Calculated properties

compound	space group	system	method	result
CsGa3S5	P21/c, monoclinic	-	DD-r2SCANH with spin-orbit coupling	lowest direct band-to-band transition energy minus band gap in DD-r2SCANH 0.01 eV
Be2TeSe	I-42d	temperature: 300	r2SCAN	κL,c(300 K) from DFT (r2SCAN) + phonon BTE 43.66 W m-1 K-1
Tl4(TeO3)3	R3	-	HSE06	heat of formation -0.8 eV per atom
tetraphosphorus hexasulfide (P4S6)	P21/c, monoclinic	(023) face	r2SCAN+rVV10	surface energy per unit area 0.2 J/m2
Sc4AlO3	P63/mmc, hexagonal	-	r2SCAN, from the optical spectrum	intraband plasma energy ħω_p 3.09 eV
Au2Al3	P-3m1	-	G₀W₀@r2SCAN	hot-electron lifetime at 2 eV (G0W0) 13.8 fs; G₀W₀ IMFP for 2 eV electrons 13.2 nm; G₀W₀ IMFP for 5 eV electrons 2.4 nm; inelastic lifetime τ of 2 eV holes in the G0W0 approximation 13.8 fs; G0W0 hole inelastic mean free path at 2 eV 14.4 nm
Sb4O4BrF3	Pm, monoclinic	-	r2SCAN+rVV10	bulk modulus 26 GPa
HfNbONS2	R3m, rhombohedral	-	r2SCAN+rVV10	modulus of elasticity in shear 37 GPa; modulus of elasticity in tension 92 GPa
(113) Sc3CoGa2Al9 surface	P4/mmm, tetragonal	non-spin-polarized	r2SCAN	surface energy per unit area 1.5 J/m2
Zn2HfTiN4	Pc, monoclinic	-	r2SCAN	modulus of elasticity in shear 55 GPa; modulus of elasticity in tension 149 GPa
lithium tetraselenophosphate (Li3PSe4)	Pmn21, orthorhombic	-	r2SCAN+rVV10	total magnetic moment per atom 0.0 μ_B/atom
CsRbAl6Ge2Sb4	Pmn21, orthorhombic	-	r2SCAN	largest principal value of the r2SCAN BTE lattice thermal conductivity tensor at 300 K 7.32 W m-1 K-1
Cu2BeO3	Pmmn, orthorhombic	-	r2SCAN+U+rVV10	largest local moment 0.62 μ_B; net magnetization 0.00 T; energy change from FM to the most stable non-FM ordering -9 meV per magnetic atom
Ag3PSe4	C2, monoclinic	temperature: 600, doping: 21	r2SCAN	complexity factor Nv*K* for n-type doping of 10²¹ carriers/cm³ at 600 K 2.0; peak σS² along the most favorable axis relative to σS² along the least favorable axis at equal n-type doping (600 K) 2.7; Nv*K* at 600 K for a hole density of 10²¹ cm⁻³ 2.6; p-type power factor anisotropy at 600 K (best-axis peak over worst-axis value at the same doping) 2.4
Li4Pd	C2/m	-	r2SCAN	volume per atom 16 Å³ per atom
IrPt	R-3m	-	the Boltzmann equation for a metal (on r2SCAN's electron-phonon coupling, with PBEsol's spin-orbit correction)	electronic mean free path ℓ at T = 300 K from r²SCAN, with any spin–orbit coupling correction included 4.8 nm; ρph(300 K) from r2SCAN with any SOC correction 12.75 μΩ·cm; r2SCAN resistivity of a square wire of width 8 nm at 300 K, including any spin-orbit correction 16.0 μΩ·cm; r2SCAN Drude scattering time τ of electrons at 300 K, including any SOC correction 7.9 fs; electrical resistivity anisotropy ratio (max/min) 1.52; ρel-ph (T = 300 K, lowest-resistivity direction) 11.30 μΩ·cm
Ca2Y4Te5Cl2	R-3m, rhombohedral	-	r2SCAN+rVV10	reflectance contrast between polarisations at 555 nm 17 points
LiHgPS4	I-4, tetragonal	-	r2SCAN+rVV10	total magnetic moment per atom 0.0 μ_B/atom
(111) LaOs2B2 surface	Fddd, orthorhombic	-	r2SCAN	surface energy per unit area 1.7 J/m2
(101) CuBe2AlTe4 surface	I-42m, tetragonal	-	r2SCAN+rVV10	surface energy per unit area 0.6 J/m2
B20 manganese silicide	-	-	PBEsol	modulus of elasticity in shear 152 GPa; modulus of elasticity in tension 369 GPa
BiRhTe	P213, cubic	temperature: 600, bands: hse06, carriers: electrons, doping: 19	perturbation theory (r2SCAN)	high-frequency dielectric constant used as input to AMSET 32.4
Sc2ZrN3	I4/mmm, tetragonal	-	r2SCAN	total magnetic moment per atom 0.0 μ_B/atom
MgMoAl2B8	P6/mmm, hexagonal	-	r2SCAN	D_calc 4.15 g/cc; signed distance to the hull of all other phases (positive above) 54 meV per atom; cohesive energy of the solid 5.51 eV per atom; DOS at the Fermi level 0.23 per eV per atom